[HSE06] Ta₃ZnC₂ [P6₃/mmc], N replacing C, 1 out of 16: substitution energy E_sub = -0.4 eV